[r²SCAN] Ba2LaAuO6 in Fm-3m: average volume per atom = 15.9 Å³/atom
[HSE06] RbPbI3 in I4/mcm: average volume per atom = 48.3 Å³/atom
[r²SCAN] V2Ni in P-3m1: average volume per atom = 12.2 Å³/atom
[LDA+U] La3GaO in Pm-3m: average volume per atom = 23.5 Å³/atom
[PBEsol] ScNi3Al4 in Im-3m: average volume per atom = 13.6 Å³/atom
[r²SCAN] TiZn in P4/nmm: average volume per atom = 15.4 Å³/atom
[vdW-DF3-opt2] TlLaSTe in R3m: average volume per atom = 32.7 Å³/atom
[LDA] Cu2HgGeTe2SSe in Cm, -1.2% [001] uniaxial strain: average volume per atom = 23.9 Å³/atom
[OFR2] Pt5Au in P4/mmm: average volume per atom = 15.4 Å³/atom
[PBEsol] Lu4Te3S3 in Pm: average volume per atom = 27.7 Å³/atom
[BLYP] IrCu2Al3 in P-3m1: average volume per atom = 14.0 Å³/atom
[rVV10] CdSn2Br6 in C2/m: average volume per atom = 30.8 Å³/atom